Calculated properties

[r2SCAN] Pt4Ir4W3Ta (space group C2/m), (001) face: specific surface energy = 2.4 J/m^2
[r2SCAN] Be4BCl3F8 (space group Amm2), (010) surface: specific surface energy = 0.5 J/m^2
[r2SCAN] Mo3S3Br (space group R-3), (11-23) face: specific surface energy = 0.4 J/m^2
[r2SCAN+rVV10] AlGaIn4Li2Sb4Te4 (space group P-42m), (001) face: specific surface energy = 0.4 J/m^2
[r2SCAN] Al2Fe5Mn (space group P-4m2), (111) face: specific surface energy = 1.9 J/m^2
[r2SCAN+rVV10] Mg2MnN2 (space group C2/m), (001) surface: specific surface energy = 1.1 J/m^2
[r2SCAN] In2PtLa (space group Cmcm), (130) face: specific surface energy = 0.9 J/m^2
[r2SCAN] Si2AsH4 (space group Fddd), (011) face (remark: may be polar): specific surface energy = 0.2 J/m^2
[r2SCAN+rVV10] Cu2Ag2Te3I2 (space group P-3m1), (10-12) face (remark: perhaps lowered by a distortion): specific surface energy = 0.1 J/m^2
[r2SCAN] Os4ZrHfSi2 (space group P4/mmm), (112) face: specific surface energy = 2.3 J/m^2
[r2SCAN] Ir2TbP (space group P21/c), (011) face: specific surface energy = 1.6 J/m^2
[r2SCAN+U+rVV10] CuN2O6 (space group P-1), (011) face: specific surface energy = 1.0 J/m^2
[r2SCAN+rVV10] Ta2ReAu2 (space group I4/mmm), (110) surface: specific surface energy = 2.1 J/m^2
[r2SCAN] GeO2 (space group I41/amd), (101) face: specific surface energy = 0.9 J/m^2
[r2SCAN+rVV10] AcPb2Br2F5 (space group P4/nmm), (113) face: specific surface energy = 0.5 J/m^2
[r2SCAN] Zn2La6O6Te2Se3 (space group Imm2), (100) face: specific surface energy = 1.0 J/m^2
[r2SCAN] Ru2RhGe3 (space group P212121), (100) surface: specific surface energy = 1.4 J/m^2
[r2SCAN] TaBa2SbO6 (space group R3), (10-17) face: specific surface energy = 0.4 J/m^2
[r2SCAN] MgPtTe (space group F-43m), (110) surface: specific surface energy = 0.6 J/m^2
[r2SCAN] In5Zn3Sr2 (space group Ibam), (021) face: specific surface energy = 0.7 J/m^2
[r2SCAN+rVV10] Sb3AsS4Br3Cl (space group P1), (101) face: specific surface energy = 0.2 J/m^2
[r2SCAN] Ba2TiO4 (space group P21/c), (110) surface: specific surface energy = 0.7 J/m^2
[r2SCAN] Ga4ZnPt4Si3 (space group R3m), (10-17) face: specific surface energy = 1.1 J/m^2
[r2SCAN+rVV10] ZrGe8Si3Se24 (space group C2), (100) face: specific surface energy = 0.5 J/m^2